First-principles data

hybrid DFT (HSE06) run on SrV2O5 (space group No. 59) finished: computed direct band gap = 3.32 eV, computed band gap in the presence of spin-orbit coupling = 3.28 eV
PBEsol, on the structure from r2SCAN, of the electrons alone, at long wavelengths run on MnCN2 (manganese carbodiimide) (space group No. 166) finished: n (PBEsol) = 2.744, PBEsol birefringence = 1.306
r2SCAN+rVV10 run on La3YS6 (space group R-3) finished: shear modulus = 19 GPa, elastic modulus = 51 GPa
anisotropic Eliashberg theory in r2SCAN run on Sc5AsS4 (space group No. 71) finished: anisotropic Migdal–Eliashberg critical temperature T_c (r²SCAN, SOC-corrected where applicable) = 4.4 K
DFT (r2SCAN) run on PbTi2O6 (space group No. 162) finished: magnetization M = 0.00 Bohr magnetons per atom
DFT (r2SCAN) run on CaCoN(101) slab (space group No. 131) finished: VBM depth below vacuum = 2.85 eV
DFT (r2SCAN) run on YZr3N4 (space group R-3m), (01-18) surface finished: specific surface energy = 1.48 J/m^2
DFT (r2SCAN) run on hexagonal perovskite NaBa3Ru2O9(0001) slab finished: vacuum work function = 3.17 eV
r2SCAN+rVV10 run on K2Zn(NH2)4 (potassium tetraamidozincate) (space group No. 2), (101) surface finished: specific surface energy = 0.27 J/m^2
DFT (r2SCAN) run on BaAu2Bi2 (space group No. 11) finished: incompressibility = 59 GPa
Boltzmann equation in r2SCAN run on Ba5In4Te4S7 (space group Imm2) finished: ratio of coherence conductivity κ_c to total lattice thermal conductivity κ_L at 300 K (BTE with the r2SCAN functional) = 10.27 %, κ_L,max/κ_L,min at 300 K (r2SCAN, BTE) = 2.96, lowest directional κ_L at 300 K (r2SCAN, phonon BTE) = 0.65 W/mK, mean fractional phonon linewidth at T = 300 K from r²SCAN Boltzmann transport calculations = 2.27 %, average lattice thermal conductivity at 300 K from the Boltzmann transport equation with r2SCAN = 1.16 W/mK
DFT (PBEsol) run on Ru3Ge7 (space group No. 229) finished: density = 8.37 g/cc, E_hull (compound itself excluded from the hull) = 33 meV/atom, total density of states (TDOS) at E_F = 0.43 per eV per atom